formula	system	method	remark	SOC-induced change in the optical effective mass (undoped host, rigid-band approximation, same electron concentration) [%]
2H-MoSe₂ (P63/mmc) substitutionally doped with rhenium to 6.7×10²⁰ cm⁻³ (4.17% of the molybdenum sites)	periodically doped layered bulk, dopants neutral, r2SCAN+rVV10 cell kept as before doping	r2SCAN on r2SCAN+rVV10 geometries	the same calculation in HSE06 missed its lab check	0.0